| compound | symmetry | system | method | remark | result |
|---|---|---|---|---|---|
| OH-terminated m-HfO2(-111) (terminal OH: 2.3 nm⁻², bridging OH: 2.3 nm⁻²) | - | surface Hf atom (bonded to 7 O and H; 2.0 Å below the adsorbate-free surface's top heavy atom) beside intact adsorbed SiH3(NEt2), coverage 0.76 per nm² | r2SCAN ΔSCF on r2SCAN+rVV10 geometries | its lab check passed, but had no case like this; less sure for a transition metal in a compound | Hf 4f7/2 BE shift from the substrate signal 0.09 eV; Hf 4f7/2 core-level shift excluding final-state screening, relative to the same line of the substrate 0.10 eV; Hf 4f7/2 XPS shift due to final-state effects, measured from the substrate's own peak -0.01 eV |
| alpha-quartz silica | P3221, #154 | complex of a Mg atom occupying a Si lattice site and a Ge atom occupying a Si lattice site, charge -1, spin 1/2, about C1 symmetry, nucleus: O with 2 Si at 1.61 to 1.63 Å, 5.01 Å from the atom with the most spin | PBEsol on HSE06 geometries | HSE06, which gave the structure, may spread the hole too far | isotropic hyperfine parameter a for ¹⁷O -0.10 MHz; A_dip(¹⁷O) (A∥ = A_iso + 2A_dip) -6.64 MHz; electric quadrupole interaction constant eQV_zz/h of O-17 -4.97 MHz; net spin within the atom's Voronoi cell 0.039 electrons |